formula & symmetry & case & functional & calculated energy band gap [eV] \\
\hline
PbHfS3 & Pnma & -0.5% uniaxial strain along [010] & GLLB-SC & 2.59 \\